First-principles data

Crystal & Space group & Theory & Volume [Å³/atom] \\
\hline
Ti2PdIn & P4/mmm & SevenNet-l3i5 (machine-learned potential) & 17.5 \\
tetragonal Cs$_2$SnCl$_4$Br$_2$ & I4/mmm & TM & 31.5 \\